{"formula": "Ru3Nb2Ca", "sg": "P4/mmm, no. 123", "xc": "r2SCAN meta-GGA", "lattice constant a [Å]": 3.185, "lattice constant c [Å]": 10.20, "density [g/cm³]": 8.492, "mean distance to the nearest neighbour [Å]": 2.726, "mean distance from Nb to its 8 nearest neighbours [Å]": 2.704}
{"formula": "YScPd2", "sg": "Fm-3m", "case": "(110) surface, 7.1 Å film", "xc": "HSE06 hybrid DFT", "theoretical band gap [eV]": 0.00}
{"formula": "MgGa2S2Te2", "sg": "P1", "xc": "r2SCAN meta-GGA", "hole mass (harmonic mean over directions) [m_e]": 0.949, "shear modulus (Hill average) [GPa]": 19.30, "Young's modulus (Hill average) [GPa]": 49.15, "Poisson's ratio (Hill average)": 0.273, "longitudinal speed of sound in a polycrystal [km/s]": 3.842, "transverse speed of sound in a polycrystal [km/s]": 2.146}
{"formula": "Ca3AuSn3Ge2", "sg": "P-62m", "case": "(10-10) surface, 6.5 Å film", "xc": "r2SCAN meta-GGA", "density of states within about 0.2 eV of the Fermi level [states/eV per atom]": 0.261}
{"formula": "Pd4WV", "sg": "P4/mmm, no. 123", "xc": "DFT (PBEsol)", "lowest optical phonon at the zone centre (negative if imaginary) [cm⁻¹]": 69.69}
{"formula": "AlZn3Cu4Ca2", "sg": "P-4m2, no. 115", "xc": "vdW-DF-cx", "density of states within about 0.4 eV of the Fermi level [states/eV per atom]": 0.449}
{"formula": "Ag2SrTe2", "sg": "P-3m1, no. 164", "xc": "HISS", "electron effective mass [m_e]": 0.15}
{"formula": "MnLiPO4", "sg": "Cmcm, no. 63", "case": "Fe-on-Mn substitution (Fe_Mn), on 1 of 4 sublattice sites", "xc": "HSE06 hybrid DFT", "remark": "not the ground state; doubtful: it includes the strain energy of another functional's geometry", "substitution energy [eV]": 0.75}
{"formula": "2H-TaSe2", "sg": "P63/mmc, no. 194", "case": "Sb-on-Ta substitution (Sb_Ta), on 1 of 8 sublattice sites", "xc": "r²SCAN+D3(BJ)", "lattice constant a [Å]": 3.504, "lattice constant c [Å]": 12.98, "mean distance from the doped site to its 6 nearest neighbours [Å]": 2.753, "change in volume per atom [%]": 3.328}
{"formula": "ZnBa2O3", "sg": "C2/c, no. 15", "case": "P-on-O substitution (P_O) (site 3 of 4), on 1 of 12 sublattice sites", "xc": "AM05", "remark": "doubtful: it includes the strain energy of another functional's geometry", "substitution energy [eV]": 5.45}
{"formula": "TaHf3S2Te3Se3", "sg": "Pm, no. 6", "xc": "HSE06+D3(BJ)", "theoretical band gap [eV]": 0.00}
{"formula": "Al3AgNiPt", "sg": "P3m1, no. 156", "case": "neutral interstitial Ag (Ag_i), relative to the pure elements, supercell of 24 atoms", "xc": "r²SCAN+SOC", "remark": "doubtful: it includes the strain energy of another functional's geometry", "formation energy [eV]": 1.70}
{"formula": "(0001) Mg3BN3 surface", "sg": "P63/m, no. 176", "case": "6.7 Å thick layer", "xc": "DFT (PBEsol)", "ionization potential [eV]": 4.89}
{"formula": "(11-20) HgNa2K2As2 surface", "sg": "R-3m, no. 166", "case": "5.3 Å thick layer", "xc": "HSE06 hybrid DFT", "theoretical smallest direct gap [eV]": 1.363}
{"formula": "BaZrN2", "sg": "P4/nmm", "case": "(100) surface, 6.2 Å film", "xc": "DFT-LDA", "ionization potential [eV]": 3.00}
{"formula": "Ga3IrY2", "sg": "P63/mmc, no. 194", "xc": "MACE-MPA-0 (machine-learned potential)", "shear modulus (Hill average) [GPa]": 52.20, "Young's modulus (Hill average) [GPa]": 134.4, "elastic constant C11 [GPa]": 157.7, "elastic constant C12 [GPa]": 70.25, "elastic constant C13 [GPa]": 77.12, "elastic constant C33 [GPa]": 189.2}
{"formula": "TaSrNO2", "sg": "I4cm, no. 108", "xc": "DFT-LDA", "remark": "doubtful: it includes the strain energy of another functional's geometry", "formation energy [eV/atom]": -2.74}
{"formula": "TlRbC2O6", "sg": "R-3, no. 148", "case": "neutral Rb monovacancy (V_Rb), supercell of 40 atoms", "xc": "r2SCAN meta-GGA", "net spin moment of the cell [μB]": 1, "largest spin moment on one atom [μB]": 0.040}
{"formula": "rock-salt ZrN", "sg": "Fm-3m", "xc": "HSE06 hybrid DFT", "density of states within about 0.4 eV of the Fermi level [states/eV per atom]": 0.278}
{"formula": "K2P2O5F2", "sg": "C2/c, no. 15", "case": "Si-on-P substitution (Si_P), on 1 of 8 sublattice sites", "xc": "DFT (PBEsol)", "net spin moment of the cell [μB]": 1, "largest spin moment on one atom [μB]": 0.388}
{"formula": "MgCdSSe", "sg": "Cm", "case": "(010) surface, 8.3 Å film", "xc": "r2SCAN meta-GGA", "electron affinity [eV]": 3.64}
{"formula": "Ir2USi2", "sg": "I4/mmm, no. 139", "case": "neutral U monovacancy (V_U), relative to the pure elements, supercell of 30 atoms", "xc": "SOGGA11", "remark": "doubtful: it includes the strain energy of another functional's geometry", "formation energy [eV]": 1.50}
{"formula": "InAlSe2", "sg": "C2/c", "case": "(001) surface, 17.2 Å film", "xc": "TASK", "ionization potential [eV]": 5.16}
{"formula": "ZnIrSrO5", "sg": "C2/c, no. 15", "case": "neutral O monovacancy (V_O) (site 1 of 3), relative to the pure elements, supercell of 32 atoms", "xc": "HSE06 hybrid DFT", "remark": "doubtful: it includes the strain energy of another functional's geometry", "formation energy [eV]": 2.12}
{"formula": "double perovskite NbCoSr2O6", "sg": "Fm-3m, no. 225", "case": "As-on-O substitution (As_O), on 1 of 24 sublattice sites", "xc": "DFT (PBEsol)", "remark": "doubtful: the moment doesn't fit the electron count, so bands are partly filled on this k-mesh", "net spin moment of the cell [μB]": 7.37, "largest spin moment on one atom [μB]": 2.659}
{"formula": "IrCuZnGa", "sg": "I-4m2", "case": "(100) surface, 7.6 Å film", "xc": "r²SCAN+SOC", "work function [eV]": 4.52}
{"formula": "Ta2NbMoS8", "sg": "Pmm2", "case": "Te substituting for S (next to 2 Mo and 1 Ta), 1 in 16", "xc": "TASK", "density of states within about 0.4 eV of the Fermi level [states/eV per atom]": 0.456}
{"formula": "Mo14NbTi", "sg": "Cmmm, no. 65", "case": "neutral Nb on the Mo site (Nb_Mo) (site 3 of 6), relative to the pure elements, supercell of 32 atoms", "xc": "r2SCAN meta-GGA", "formation energy [eV]": 0.03}
{"formula": "CuInS2", "sg": "R3m", "case": "(11-20) surface, 5.8 Å film", "expt.": "CuInS2 (chalcopyrite, I-42d): electron affinity = 4.04 eV", "xc": "DFT (PBEsol)", "electron affinity [eV]": 4.59}
{"formula": "PdV", "sg": "P4/nmm, no. 129", "xc": "DFT (PBEsol)", "formation energy [eV/atom]": -0.19}
{"formula": "(100) Ga2Pd2La surface", "sg": "P4/nmm, no. 129", "case": "4.4 Å thick layer", "xc": "OFR2", "remark": "doubtful: it includes the strain energy of another functional's geometry", "surface energy [J/m2]": 1.17}
{"formula": "MnPt6Zn5", "sg": "Cmmm", "case": "(010) surface, 6.0 Å film", "xc": "HSE06 hybrid DFT", "remark": "not the ground state", "spin polarisation near the Fermi level [%]": 15.19, "largest spin moment on one atom [μB]": 4.276}